Simulation summary

When a free-standing 2D crystal of CuTlSe (space group P4/nmm, No. 129) (thickness of 2 layers) is calculated with MS0, the electron affinity is 2.73 eV.
When Al2BP2As(1 0 0) surface (space group I-4m2, No. 119) (film thickness 9.1 Å) is calculated with r2SCAN meta-GGA, the electron affinity is 5.03 eV.
We ran DFT (PBEsol) on NiLaSb(11-20) surface (space group P6_3/mmc, No. 194) (film thickness 8.7 Å) and found that its electron affinity is 3.69 eV.
We ran DFT (PBEsol) on a free-standing 2D crystal of U4O8BrCl3 (remark: doubtful) and found that its electron affinity is 5.67 eV.
We ran TASK on Sr3As2(0001) surface (space group P-3m1, No. 164) (film thickness 20.2 Å) and found that its electron affinity is 0.82 eV.
When the (001) surface of SnGe2 (space group I41/amd) (4.5 Å film, hydrogen-capped) is calculated with HSE06 hybrid DFT, the electron affinity is 2.64 eV.
We ran HSE06+D3(BJ) on a free-standing 2D crystal of Pt4VS3Se7 (space group Cm, No. 8) (layer count 1) (remark: doubtful: this k-mesh is coarse for a metal) and found that its electron affinity is 4.67 eV.
We ran r2SCAN+D3(BJ)-ATM on the (11-20) surface of InAl3As2Sb2 (space group R3m) (4.3 Å film) and found that its electron affinity is 3.63 eV.